Calculations on the band of the O-H stretch of weakly hydrogen-bonded OH bonded to Hf and Si (one mode per cell) at the reacting site after the step O-HfI3* + H2S → O-HfI2(SH)* + HI (earlier: HfI4 binds at O-H and loses I as HI) on α-cristobalite SiO2(101) with 4.9 single silanols per nm² (1.6 nm² cell) with r²SCAN+rVV10 (remark: such values missed their lab check in r2SCAN+rVV10; the product may have lower forms; rough for a hydrogen-bonded group) yield an anharmonic wavenumber ν̃_anh (Morse approximation) of 3400 cm-1.